DFT results

r2SCAN gives Pt substituting for Tl (site 1 of 2) in Tl2HgGeBr6 [R3] (1 in 6) a theoretical gap between filled and empty levels of 0.720 eV.
HSE06 gives As-site S (S(As)) (site 1 of 2) in InAl4As2Sb3 [#160] (25% S) a theoretical gap between filled and empty levels of 0.000 eV.
PBEsol gives Ge-site In (In(Ge)) (site 6 of 9) in ordered Ge0.5625Si0.4375 [#156] (1 in 27) a theoretical gap between filled and empty levels of 0.000 eV.
vdW-DF3-opt2 predicts that Hg-site Ir (Ir(Hg)) in hexagonal mercury oxide (16.7% Ir) has a theoretical gap between filled and empty levels of 0.000 eV.
vdW-DF3-opt2 gives In2Ga3P2As3 [#8] a theoretical gap between filled and empty levels of 0.000 eV.
r2SCAN predicts that a neutral vacant Au site (Va(Au)) in Sr2AuBiO6 [#12] (50-atom cell) has a theoretical gap between filled and empty levels of 0.345 eV.
TASK gives a neutral vacant Ge site (Va(Ge)) in GeSi5 [#3] (48-atom cell) a theoretical gap between filled and empty levels of 0.000 eV.
SG4 gives Bi substituting for Mo (site 1 of 2) in WMoSeTe3 [P3m1] (1 in 6) a theoretical gap between filled and empty levels of 0.000 eV.
PBEsol gives neutral Sn on the Si site (Sn(Si)) (site 5 of 6) in SnSi6 [#12] (42-atom cell) a theoretical gap between filled and empty levels of 0.000 eV.
HSE06 predicts that Te-site As (As(Te)) in Hg3Se2Te [#9] (1 in 6) has a theoretical gap between filled and empty levels of 0.000 eV.
HSE06 gives a neutral As vacancy in Cs2Sr2AsBi [P4mm] (24-atom cell) a theoretical gap between filled and empty levels of 0.221 eV, a net spin moment of the cell of 1 μB and a largest spin moment on one atom of 0.051 μB.
TASK gives a neutral Sr vacancy in Sr2HFCl2 [P-4m2] (24-atom cell) a theoretical gap between filled and empty levels of 2.740 eV.
HSE06 predicts that In2Ga5P3Sb4 [#1] has a theoretical gap between filled and empty levels of 0.181 eV.
HISS predicts that Sb substituting for S (next to 3 In and 1 Mg) in MgMnIn4S8 [R3m] (1 in 16) (remark: not the ground state) has a theoretical gap between filled and empty levels of 0.000 eV, a net spin moment of the cell of 9 μB and a largest spin moment on one atom of 4.622 μB.
PBEsol predicts that Te-site Sb (Sb(Te)) (next to 4 Cd) in Mg3Cd3Se4Te2 [#156] (1 in 8) (remark: doubtful: the moment doesn't fit the electron count, so bands are partly filled on this k-mesh) has a theoretical gap between filled and empty levels of 0.000 eV.
PBEsol predicts that copper(II) metasilicate [#51] (remark: not the ground state) has a theoretical gap between filled and empty levels of 1.565 eV.
r²SCAN+D3(BJ)-ATM predicts that S substituting for N (site 2 of 2) in Zn3N2 [Ia-3] (1 in 16) has a theoretical gap between filled and empty levels of 0.000 eV.
LDA predicts that a neutral vacant Sb site (Va(Sb)) (site 5 of 7) in In5Al2Sb7 [#1] (42-atom cell) has a theoretical gap between filled and empty levels of 0.000 eV.
CAM-B3LYP predicts that I substituting for Te (6-fold site) in Te4O9 [R-3] (1 in 8) has a theoretical gap between filled and empty levels of 3.443 eV, a net spin moment of the cell of 0.999 μB and a largest spin moment on one atom of 0.175 μB.
WC gives CsInVCl6 [#149] (remark: not the ground state) a theoretical gap between filled and empty levels of 0.433 eV.
HSE06 predicts that In4NPAs2 [#25] has a theoretical gap between filled and empty levels of 0.000 eV.
HSE06 predicts that CsFeGaF6 [P312] has a theoretical gap between filled and empty levels of 3.624 eV and a largest spin moment on one atom of 3.737 μB.
LDA predicts that Na substituting for Si (site 1 of 2) in FeSi2 [Cmce] (1 in 16) has a theoretical gap between filled and empty levels of 0.000 eV.
r²SCANh gives a neutral vacant O site (Va(O)) (site 1 of 2) in KNaWO2F4 [#129] (36-atom cell) a theoretical gap between filled and empty levels of 0.000 eV.
HSE06 predicts that a neutral vacant Hf site (Va(Hf)) (site 2 of 4) in a sheet of Hf4ZrSTe9 (30-atom cell) has a theoretical gap between filled and empty levels of 0.000 eV.
PBEsol predicts that Al-site In (In(Al)) (next to 4 Sb) in GaAl2PSb2 [#156] (1 in 18) has a theoretical gap between filled and empty levels of 0.000 eV.
r2SCAN gives Sr-site Rh (Rh(Sr)) (4-fold site) in strontium hafnium oxide [#63] (1 in 8) a theoretical gap between filled and empty levels of 1.310 eV.
HSE06 predicts that a neutral vacant Ga site (Va(Ga)) (site 7 of 8) in a sheet of Ga4Te2SeS (32-atom cell) has a theoretical gap between filled and empty levels of 0.000 eV.
HSE06 gives I substituting for Se in W3Se2Te4 [P-6m2] (1 in 8) a theoretical gap between filled and empty levels of 0.000 eV.
r2SCAN gives Bi substituting for In in wurtzite InAs [P63mc] (1 in 18) a theoretical gap between filled and empty levels of 0.000 eV.
AM05 predicts that Cu-site Ir (Ir(Cu)) in stannite copper cadmium tin selenide [#121] (1 in 8) (remark: doubtful: the moment doesn't fit the electron count, so bands are partly filled on this k-mesh) has a theoretical gap between filled and empty levels of 0.000 eV.
r²SCANh gives a neutral Sc self-interstitial (Sc(i)) in Ba2ScRuO6 [#225] (30-atom cell) (remark: not the ground state) a theoretical gap between filled and empty levels of 0.639 eV, a net spin moment of the cell of 6 μB and a largest spin moment on one atom of 1.738 μB.